Computed values

Within PBEsol on r2SCAN+rVV10 geometries, a free-standing (011) film of 8 cation layers cut from polar orthorhombic (Pca21) Hf0.5Zr0.5O2 (polar axis c, Hf and Zr in alternate planes, with 1 × (F⁻ added on the positive face and H⁺ added on the negative face) per 37 Å² cell) (remark: not checked against measurements; sensitive to the arrangement of H) is found to have a vacuum level offset ΔE_vac (positive polar face minus negative polar face) of 2.33 eV.

a free-standing HfO2 slab (parent phase: polar orthorhombic Pca21, orientation: (011), cation layers: 7) (bulk polarization along c, pristine surfaces) was studied in PBEsol on r2SCAN+rVV10 geometries (remark: not checked against measurements; it may have no barrier to the lower form; only metastable), where its vacuum level offset ΔE_vac (positive polar face minus negative polar face) equals -1.88 eV.

Within LDA on r2SCAN+rVV10 geometries, a free-standing ZrO2 slab (parent phase: polar orthorhombic Pca21, orientation: (001), cation layers: 6) (polar axis ∥ c, 1×2 cell (53 Å²), OH⁻ adsorption on the (+) face and H⁺ adsorption on the (−) face, 2 each per cell) (remark: not checked against measurements; sensitive to the arrangement of H) is found to have a vacuum level offset ΔE_vac (positive polar face minus negative polar face) of 0.91 eV.